Simulation summary

Mg substituting for In (Mg(In)) in tetragonal Zr₂AgIn (#139) (site fraction 1/8) was studied in mBEEF, where its D(E) averaged from about 0.4 eV below to about 0.4 eV above E_F equals 0.934 states/eV per atom.
Within PBEsol, Hg substituting for Zn (Hg(Zn)) (next to 12 Zn) in cubic VZn₇ (#225) (site fraction 1/28) (remark: doubtful) is found to have a D(E) averaged from about 0.4 eV below to about 0.4 eV above E_F of 0.459 states/eV per atom, an electron spin polarization in an energy window around E_F of -1.73 %, a total spin magnetic moment of the cell of 0.919 μB and a largest local magnetic moment (spin contribution) of 0.959 μB.
Within PBEsol, beta-La is found to have a D(E) averaged from about 0.4 eV below to about 0.4 eV above E_F of 1.570 states/eV per atom, a Voigt–Reuss–Hill shear modulus of 21.80 GPa, an isotropic Young's modulus in the Voigt–Reuss–Hill (VRH) scheme of 51.86 GPa, a stiffness matrix element C11 of 47.53 GPa, a stiffness matrix element C12 of 17.98 GPa and a stiffness matrix element C44 of 28.30 GPa. Measurements on La (Fm-3m) find a C11 of 34.5 GPa (fcc, single crystal, 298 K, metastable fcc phase), a C12 of 20.4 GPa (fcc, single crystal, 298 K, metastable fcc phase) and a C44 of 18 GPa (fcc, single crystal, 298 K, metastable fcc phase). Measurements on La (P63/mmc) find a Young's modulus of 38.4 GPa (low reliability). Measurements on La (dhcp, P63/mmc) find a shear modulus of 14.9 GPa.
TiWO4 (Pnc2) was studied in SCAN, where its D(E) averaged from about 0.4 eV below to about 0.4 eV above E_F equals 0.645 states/eV per atom.